Computed values

Formula & Space group & System & Method & Remark & Calculated band gap [eV] \\
\hline
YScGaN$_{3}$ & P3m1 & - & DFT (LDA) & - & 0.7 \\
NbSnSe$_{4}$ & - & 2D sheet & PW91 & - & 0.0 \\
CdZn$_{2}$Te$_{3}$ & P3m1 & - & DFT (LDA) & - & 0.9 \\
Ga$_{2}$AlAsSb$_{2}$ & Imm2 & +3% shear deformation between [001] and [100] & DFT (PBE) & doubtful: the gap is so narrow that the bands may be crossed or inverted & 0.0 \\
ordered InSb$_{0.75}$P$_{0.25}$ & P$\bar{4}$3m & - & hybrid DFT (HSE06) & - & 0.0 \\
WMoTe4 & P21/m & +2.4% biaxial strain in the (001) plane, other dimensions held & rVV10 & - & 0.0 \\
HfSnO4 & P2/c & - & HSE06@PBE & - & 4.9 \\
BeZrCTe & R3m & - & r2SCAN+rVV10 & - & 0.0 \\